With optB88-vdW, we obtain for monoclinic PdAuAg intermetallic (space group C2, #5) (remark: doubtful: it includes the strain energy of another functional's geometry) a formation energy of -0.09 eV per atom.
Calculations on Rh2CuAl8 (space group C2/m) with r²SCAN yield a formation energy of -0.49 eV per atom.